crystal  system  functional  remark  result
V_O in a-In-W-O (In:W = 5:1)  Fermi level at the conduction band edge, relative to ½O2  hybrid DFT (HSE06)  a learned potential made the glass; not checked against measurements; single trapped electrons weren't searched, and may be lower in hybrids  σ of the defect formation energy E^f over all sampled sites for q = +2 0.60 eV
O-site F dopant in amorphous InGaZnO (In/Ga/Zn = 1/3/2)  Fermi level at the conduction-band minimum, relative to ½F2 and ½O2  HSE06 (relaxed in HSE06)  a learned potential made the glass; not checked against measurements  σ of the defect formation energy E^f over all sampled sites for q = +1 0.37 eV